Simulation summary

ZnCdHfGeO6 (space group R3) by MACE-MPA-0+D3(BJ) (machine-learned potential) -> isotropic shear modulus μ (Hill approximation) 88.95 GPa, aggregate Young's modulus Y (VRH) 230.4 GPa, elastic stiffness constant C11 343.7 GPa, elastic stiffness constant C12 151.2 GPa, elastic stiffness constant C13 118.7 GPa, elastic stiffness constant C33 251.3 GPa
In6C3TeS2 (space group Cm) by MACE-MPA-0 (machine-learned potential) -> isotropic shear modulus μ (Hill approximation) 16.59 GPa, aggregate Young's modulus Y (VRH) 41.54 GPa, frequency of the highest optical mode at Γ in the computed cell 444.4 cm^-1, mixing energy relative to In2CTe and In2CS in the R3m structure 3.579 meV atom⁻¹
GeCSi10 (space group Cm) by GFN1-xTB (tight binding) -> isotropic shear modulus μ (Hill approximation) 46.53 GPa, aggregate Young's modulus Y (VRH) 118.5 GPa, frequency of the highest optical mode at Γ in the computed cell 570.3 cm^-1, mixing energy relative to GeSi5 and CSi5 in the C2/m structure 3.561 meV atom⁻¹, νH 0.274, Vickers hardness HV from an empirical formula 7.027 GPa
Y3InP2N2 (space group P4/mmm) by SevenNet-0 (machine-learned potential) -> isotropic shear modulus μ (Hill approximation) 52.06 GPa, aggregate Young's modulus Y (VRH) 134.4 GPa, frequency of the highest optical mode at Γ in the computed cell 367.1 cm^-1, νH 0.291, longitudinal sound velocity vl (polycrystalline) 5.888 km s⁻¹, transverse wave speed cT in a polycrystalline solid 3.197 km s⁻¹